Simulation summary

| crystal | system | theory | remark | trap energy ET − EV for the +3/+2 transition, with respect to the a-In2O3 valence band [eV] |
|---|---|---|---|---|
| Cl-decorated O vacancy near the interface of amorphous HfO2 on amorphous In2O3 | 2.0 Å from interface 1 on the amorphous HfO2 side | TASK | one site in one model; a metastable level in HSE06; includes a wider rearrangement of the stack; the same calculation in HSE06 missed its lab check | 1.00 |